Computed values

| formula | symmetry | case | functional | result |
|---|---|---|---|---|
| Sc2RuAl3 | P6_3/mmc | (20-21) surface | r²SCAN+rVV10 | surface energy per unit area 1.9 J m-2 |
| LiSbTeO6 | P-31c | element: Li | r²SCAN, harmonic | softest optical mode frequency at the Γ point (r2SCAN, negative for an unstable mode) 34 cm⁻¹; ω_max(Γ) (r2SCAN, no LO-TO splitting) 698 cm⁻¹; r2SCAN minimum phonon frequency ω_min over cell-doubling modes (< 0 if imaginary) 24 cm⁻¹; wavenumber of the largest imaginary mode at the r²SCAN level (written as negative, 0 if absent) 0 cm⁻¹; highest phonon frequency calculated with r2SCAN 732 cm⁻¹; first moment of the normalized r2SCAN phonon density of states 396 cm⁻¹ |